1. Be2Hf [P6/mmm], (11-20) surface, 5.7 Å film: DFT (PBEsol) surface energy per unit area 2.70 J m-2
2. gamma-GdH₃: PBEsol+SOC DOS near E_F (about ±0.4 eV) 0.031 states/eV per atom, maximum spin magnetic moment on a single atom 6.760 μ_B, max. abs. orbital moment on a single atom 0.015 μ_B
3. tetragonal ordered Sr₀.₅Ca₁.₅CuSb [P4̄m2, #115]: hybrid DFT (HSE06) alloy formation enthalpy from the Fm3̄m parent compounds Sr₂CuSb and Ca₂CuSb 7.363 meV atom⁻¹
4. monoclinic Hf₅TiN₅ (100) [C2/m, #12], film 9.4 angstroms in thickness: r2SCAN+SOC WF 3.37 eV
5. VW3Se8 [Pmm2], neutral W vacancy (site 1 of 3), 24-atom cell, from the pure elements: r2SCAN+D3(BJ) E_form 3.68 eV
6. tetragonal In₂AlPAs₂ (100) [I4̄m2, #119], film 6.2 angstroms in thickness: hybrid DFT (HSE06) surface energy per unit area 0.72 J m-2
7. monoclinic FeMn₂S₄ [Cm, #8], Ge_Mn defect (6-fold site), 1-in-8 replacement: SOGGA DOS near E_F (about ±0.4 eV) 0.654 states/eV per atom, spin polarisation in the vicinity of the Fermi level -15.64 %, net spin magnetic moment per cell 3.108 μ_B, maximum spin magnetic moment on a single atom 3.528 μ_B
8. hexagonal NiCu₃ (112̄0) [P6̄m2, #187], film 5.0 angstroms in thickness: DFT (r2SCAN) net magnetic moment μ 0.12 μ_B/atom
9. LaSb, (110) film, ca. 15 Å thick, outermost lanthanum exchanged for yttrium: HSE03 calculated electronic band gap 0.00 eV
10. orthorhombic Nb₄Co₃Rh [Fmm2, #42]: DFT (r2SCAN) mean Co–neighbor distance (12 nearest neighbors) 2.727 Å
11. orthorhombic SrScAgSSe₂ [Cmcm, #63]: DFT (r2SCAN) Debye temperature Θ_D from the average sound velocity 281.8 K
12. monoclinic Ba₃LaO₄ [C2/m, #12]: DFT (PBEsol) wavenumber of the lowest-lying optical phonon at the Brillouin zone centre (negative if imaginary) 76.61 cm⁻¹